r2SCAN on HSE06 geometries run on diamond cubic Si (Fd-3m), Sn on Si's site next to Te on Si's site, charge +1, spin 1/2, about C3v symmetry (remark: probably depends on the cell's size) finished: net spin on all the Si atoms = 0.95 electrons, net spin on all the Sn atoms = 0.04 electrons, net spin on all the Te atoms = 0.01 electrons